crystal & symmetry & system & theory & remark & result \\
\hline
Ti3VMoC5 & Cm & - & r2SCAN+SOC & - & computed band gap 0.0 eV \\
RhSn$_{4}$ & I4$_{1}$/acd & (001) surface plane, film thickness 17.4 Å & DFT-r2SCAN & - & surface energy 0.6 J/m² \\
CaFeNiAs$_{2}$ & I$\bar{4}$m2 & - & DFT-PBEsol & not the ground state & lowest optical phonon at the zone centre (negative if imaginary) 114.2 cm⁻¹ \\
TiS3 & P21/m & Li substituting for Ti, 1 in 8 & r2SCAN+rVV10 & - & mean distance from the doped site to its 8 nearest neighbours 2.700 Å; change in volume per atom 2.065 % \\
TiTaNi$_{2}$Si$_{4}$ & Pmm2 & - & HSE12 & - & volume 13 Å³ per atom \\
YScCu & P31m & neutral Y vacancy (V$_\text{Y}$), 27-site supercell, all Δμ = 0 relative to the elemental phases & DFT-HSE06 & doubtful: it includes the strain energy of another functional's geometry & formation energy 3.0 eV \\
Hg3Zn3Se2Te4 & Pmm2 & neutral Zn-on-Hg antisite (site 2 of 3), 24-atom cell & DFT-r2SCAN & - & mean outward shift of the defect site's first shell of neighbours -0.176 Å; largest shift of a host atom 0.198 Å \\
Na$_{2}$CoSe$_{2}$ & Ibam & Cr on the Co site (Cr$_\text{Co}$), sublattice concentration 1/6 & GAM & not the ground state & density of states within about 0.4 eV of the Fermi level 0.602 states/eV per atom; spin polarisation near the Fermi level -46.67 %; net spin moment of the cell 15.86 μB; largest spin moment on one atom 2.559 μB \\
Si$_{4}$GeSn$_{3}$ & Pmm2 & neutral antisite Si on the Sn sublattice (Si$_\text{Sn}$) (next to 1 Ge, 2 Si and 1 Sn), supercell of 32 atoms & vdW-DF3-opt1 & - & density of states within about 0.4 eV of the Fermi level 0.078 states/eV per atom \\
NiAu & P4/nmm & (001) surface plane, film thickness 13.9 Å & EAM (force field) & - & surface energy 1.0 J/m² \\
CaLaAgTe$_{3}$ & P2$_{1}$/m & - & PET-OMat-S+D3(BJ) (machine-learned potential) & - & volume 30 Å³ per atom \\
Y$_{2}$CuZnAs$_{2}$O$_{2}$ & P$\bar{4}$m2 & Ag on the Zn site (Ag$_\text{Zn}$), sublattice concentration 1/4 & PET-MAD-S 1.6 (machine-learned potential) & - & substitution energy 1.1 eV \\